Calculations on Cd at the Y position (CdY) in ThSi2-type yttrium disilicide (I4₁/amd) (1 of 18 replaced) with r2SCAN yield a substitution energy of 3.91 eV.
Calculations on As at the Cu position (AsCu) (site 1 of 2) in Cu₃SbSe₄ (I4̄2m) (1 of 12 replaced) with PBEsol yield a substitution energy of 1.46 eV.
Calculations on As at the Se position (AsSe) (next to 1 Ti and 2 Zr) in ZrTiSe₄ (P2/m) (1 of 16 replaced) with HSE06+D3(BJ) (remark: doubtful: it includes the strain energy of another functional's geometry) yield a substitution energy of 2.09 eV.
With PBEsol, we obtain for Co at the Cu position (CoCu) in Pt₃Cu₂Al₁₀ (I4/mmm) (1 of 4 replaced) a substitution energy of -0.33 eV.